First-principles data

rev-vdW-DF2 run on MoO2Cl2* + B* → MoO2Cl* + BCl* on Mo(110) (23.2 B/nm² precoverage), 1.12 nm² cell (remark: this method missed its lab check on clean surfaces' barriers; the barrier may be far too high, as the path may not begin at the reactant's lowest pose) finished: activation barrier from reactants adsorbed at infinite separation = 1.13 eV, E_TS(covered) − E_TS(clean), both relative to the gas phase = 2.46 eV
HSE run on an As dangling bond (backed by three Ga) with added Cl near the interface of HfO2 on GaAs(110), 1.1 Å into the GaAs from interface 2, the lower (110) face of GaAs against HfO2 (remark: one site in one model; the passivant doesn't stay bonded at the defect; the defect moves or rebonds away from this site; its depth differs with its charge) finished: net spin polarization N↑ − N↓ in charge state -1 = 1 Bohr magnetons, nearest-neighbour distance of the Cl atom (Cl–Hf), q = -1 = 2.543 Å, q_IAO(Cl), charge state -1 = -0.32 e, Hirshfeld spin moment of the As atom carrying the most spin, charge state -1 = 0.64 Bohr magnetons